Calculated properties

* clean (101) surface of anatase TiO$_2$, reaction Ti* + CF3COOH(g) → Ti(CF3COO)* + H* (on O) at a top Ti atom (originally bonded to 5 O), 1.55 nm² cell: rev-vdW-DF2//r2SCAN+rVV10 (remark: not checked against measurements) ligand-uptake reaction energy -1.23 eV